DFT results

When Be4MoC3 (No. 194) is calculated with diffusion Monte Carlo on cohesion (with LDA's fixed nodes), the cohesive energy by diffusion Monte Carlo is 5.52 eV per atom.

We ran diffusion Monte Carlo on cohesion (with LDA's fixed nodes) on Be3As2 (No. 122) and found that its cohesive energy by diffusion Monte Carlo is 3.31 eV per atom.

We ran diffusion Monte Carlo on cohesion (with LDA's fixed nodes) on Cs4SiBr3 (No. 111) and found that its cohesive energy by diffusion Monte Carlo is 3.01 eV per atom.

When Ba2AsN3 (Cmcm) is calculated with diffusion Monte Carlo on cohesion (with LDA's fixed nodes), the cohesive energy by diffusion Monte Carlo is 4.06 eV per atom.

We ran diffusion Monte Carlo on cohesion (with LDA's fixed nodes) on PO2F (No. 19) and found that its cohesive energy by diffusion Monte Carlo is 4.83 eV per atom.

We ran diffusion Monte Carlo on cohesion (with LDA's fixed nodes) on MgB2O4 (Pccn) and found that its cohesive energy by diffusion Monte Carlo is 6.34 eV per atom.

We ran diffusion Monte Carlo on cohesion (with LDA's fixed nodes) on AlB3C3 (No. 62) and found that its cohesive energy by diffusion Monte Carlo is 6.37 eV per atom.

When B1 LiBr is calculated with diffusion Monte Carlo on cohesion (with LDA's fixed nodes), the cohesive energy by diffusion Monte Carlo is 3.33 eV per atom. Measurements on it find a cohesive energy of 614 kJ/mol (heats of formation).

We ran diffusion Monte Carlo on cohesion (with LDA's fixed nodes) on BaI2 (No. 225) and found that its cohesive energy by diffusion Monte Carlo is 3.69 eV per atom. In the lab, BaI2 (Pnma) shows a cohesive energy of 237 kcal/mol.

When cubic antiperovskite Mg3SbN is calculated with diffusion Monte Carlo on cohesion (with LDA's fixed nodes), the cohesive energy by diffusion Monte Carlo is 3.11 eV per atom.

When BaSr5O6 (C2/m) is calculated with diffusion Monte Carlo on cohesion (with LDA's fixed nodes), the cohesive energy by diffusion Monte Carlo is 5.20 eV per atom.

We ran diffusion Monte Carlo on cohesion (with LDA's fixed nodes) on AlCaIO6 (No. 149) and found that its cohesive energy by diffusion Monte Carlo is 4.53 eV per atom.

We ran diffusion Monte Carlo on cohesion (with LDA's fixed nodes) on Sc2BaSe4 (No. 10) and found that its cohesive energy by diffusion Monte Carlo is 4.96 eV per atom.

We ran diffusion Monte Carlo on cohesion (with LDA's fixed nodes) on CH (No. 164) and found that its cohesive energy by diffusion Monte Carlo is 5.15 eV per atom.

We ran diffusion Monte Carlo on cohesion (with LDA's fixed nodes) on orthorhombic BaSi2 (No. 62) and found that its cohesive energy by diffusion Monte Carlo is 4.07 eV per atom.

When MgBaTe2 (No. 62) is calculated with diffusion Monte Carlo on cohesion (with LDA's fixed nodes), the cohesive energy by diffusion Monte Carlo is 3.62 eV per atom.

When rock-salt CaS (No. 225) is calculated with diffusion Monte Carlo on cohesion (with LDA's fixed nodes), the cohesive energy by diffusion Monte Carlo is 4.84 eV per atom. In experiments on it, the cohesive energy is 224.1 kcal/mol, or 4.859 eV per atom (experimental atomization energy per formula unit).

We ran diffusion Monte Carlo on cohesion (with LDA's fixed nodes) on α-B2O3 and found that its cohesive energy by diffusion Monte Carlo is 6.74 eV per atom. When it is measured, the cohesive energy is 6.4718 eV per atom (hexagonal, 0 K).

When AlSbO4 (No. 113) is calculated with diffusion Monte Carlo on cohesion (with LDA's fixed nodes), the cohesive energy by diffusion Monte Carlo is 5.30 eV per atom.

When RbCl4F5 (No. 87) is calculated with diffusion Monte Carlo on cohesion (with LDA's fixed nodes), the cohesive energy by diffusion Monte Carlo is 1.89 eV per atom.

We ran diffusion Monte Carlo on cohesion (with LDA's fixed nodes) on r-BS and found that its cohesive energy by diffusion Monte Carlo is 4.96 eV per atom.

When BaMgSe2 (Pnma) is calculated with diffusion Monte Carlo on cohesion (with LDA's fixed nodes), the cohesive energy by diffusion Monte Carlo is 4.07 eV per atom.

We ran diffusion Monte Carlo on cohesion (with LDA's fixed nodes) on YAl3O6 (C2/c) and found that its cohesive energy by diffusion Monte Carlo is 6.64 eV per atom.

We ran diffusion Monte Carlo on cohesion (with LDA's fixed nodes) on ScMg4PS4 (No. 87) and found that its cohesive energy by diffusion Monte Carlo is 4.13 eV per atom.

We ran diffusion Monte Carlo on cohesion (with LDA's fixed nodes) on K3BAs2 (P42/mnm) and found that its cohesive energy by diffusion Monte Carlo is 2.79 eV per atom.

We ran diffusion Monte Carlo on cohesion (with LDA's fixed nodes) on MgB2C3 (No. 15) and found that its cohesive energy by diffusion Monte Carlo is 6.21 eV per atom.

When AlAsO4 (P3121) is calculated with diffusion Monte Carlo on cohesion (with LDA's fixed nodes), the cohesive energy by diffusion Monte Carlo is 5.23 eV per atom.

We ran diffusion Monte Carlo on cohesion (with LDA's fixed nodes) on AlSiTe3 (P-31m) and found that its cohesive energy by diffusion Monte Carlo is 3.44 eV per atom.

When Cs4OI2 (I4/mmm) is calculated with diffusion Monte Carlo on cohesion (with LDA's fixed nodes), the cohesive energy by diffusion Monte Carlo is 2.73 eV per atom.

We ran diffusion Monte Carlo on cohesion (with LDA's fixed nodes) on Sr2SbI (R-3m) and found that its cohesive energy by diffusion Monte Carlo is 3.41 eV per atom.

When CaC2-II (No. 15) is calculated with diffusion Monte Carlo on cohesion (with LDA's fixed nodes), the cohesive energy by diffusion Monte Carlo is 5.88 eV per atom.

When Cs2C2 (No. 189) is calculated with diffusion Monte Carlo on cohesion (with LDA's fixed nodes), the cohesive energy by diffusion Monte Carlo is 4.08 eV per atom.